amorphous In-Ga-Zn oxide (In:Ga:Zn = 4:2:3), O atom (bonded to 1 In, 1 Ga and 1 Zn; 3.58 Å from the defect) at an O vacancy (charge 0; the missing O was bonded to 2 In and 2 Zn; nearest metals In at 1.7 Å, In at 2.2 Å, Zn at 2.2 Å, Zn at 2.6 Å and In at 3.4 Å) by r2SCAN (remark: such values missed their lab check; a learned potential made the glass) → ¹⁷O C_Q 5.01 MHz, electric-field-gradient (EFG) asymmetry η 0.28
amorphous WO₃, OH coverage 4.1 nm⁻² (native WOx model), bis(acetylacetonato)dicarbonylruthenium adsorbed, 1.46 nm² surface unit cell by transition-state theory on r2SCAN+rVV10 (remark: not checked against measurements; one patch of a glass that a learned potential made) → activation energy for molecular desorption from the Arrhenius equation at 250 °C 1.17 eV, log10 of the pre-exponential for desorption of the adsorbed molecule without reaction, in s⁻¹, at 250 °C 20.3, log10 k_des (k_des in s⁻¹) for desorption of the intact molecule at 150 °C 6.4, log10 k_des (k_des in s⁻¹) for desorption of the intact molecule at 250 °C 9.1, log10 k_des (k_des in s⁻¹) for desorption of the intact molecule at 350 °C 10.9, log10 k_des (k_des in s⁻¹) for desorption of the intact molecule at 450 °C 12.2
the gas-phase dissociation SiCl2(OMe2)⁻ (in loosely held pieces) → SiCl(OMe2) + Cl⁻ by ωB97M-V//ωB97X-D3(BJ) (remark: not checked against measurements) → dissociation energy D_0 1.63 eV
hydroxylated α-Al2O3(0001), with 15.3 bridging OH per nm², C atom (in C6H6N; bonded to H and 2 C; one of 5 alike) of the adsorbed product of the step OH* + aniline → NHPh* + H2O, coverage 0.73 per nm² by r2SCAN on r2SCAN+rVV10 geometries (remark: the product may have lower forms) → ground-state Bader charge of C -0.02 e, Bader charge of C with the core hole (hole charge included) -1.29 e, extra electrons in the adsorbate's Bader volumes with the core hole relative to the ground state (overestimate of charge transfer) 0.12, range of initial-state C 1s core-level shifts among like atoms (max − min) 0.29 eV
SiO₂ on (110) silicon, Si atom (bonded to 1 O at 1.88 Å and 3 Si at 2.34 to 2.37 Å; 2.5 Å from the defect's centre; 0.8 Å into the Si from the interface) at interstitial H (charge +1; 1.3 Å into the amorphous SiO2 from the interface) in a stack by HSE06 (remark: one small model of the interface) → ground-state intrinsic atomic orbital charge q_IAO of Si 0.35 e
Ta/N co-substituted polar orthorhombic ZrO₂, Ta at 6.25% of the cation sublattice and N at 3.12% of the anion sublattice, 0 GPa, Zr₃₀Ta₂O₆₂N₂ quasirandom supercell, single configuration, single domain, 1-axis on the long axis, 3-axis on the polarization vector as defined from cubic fluorite by PBEsol (remark: not checked against measurements) → stiffness coefficient C11 365 GPa, stiffness coefficient C22 379 GPa, stiffness coefficient C33 373 GPa, stiffness coefficient C23 128 GPa, stiffness coefficient C13 112 GPa, stiffness coefficient C12 143 GPa
Ni_Al defect 4.1 Å beneath the Al/Co-terminated (110) surface of CoAl by BEEF-vdW on rescaled rev-vdW-DF2 geometries (remark: the same calculation in rev-vdW-DF2 missed its lab check on pure metals) → Ni-for-Al replacement energy (reference states: ferromagnetic solid for Ni, elemental solid for Al) 1.78 eV
LaPdO₃ (space group Pnma), DFT-r2SCAN optimised structure, c_0 < a_0 < b_0 by HSE06 → G/A (ballistic) across (001) 0.477 ×10¹⁵ S/m², G/A (ballistic) across (100) 0.513 ×10¹⁵ S/m², G/A (ballistic) across (010) 0.174 ×10¹⁵ S/m², G/A (ballistic) across (110) 0.423 ×10¹⁵ S/m², G/A (ballistic) across (101) 0.417 ×10¹⁵ S/m², G/A (ballistic) across (011) 0.400 ×10¹⁵ S/m²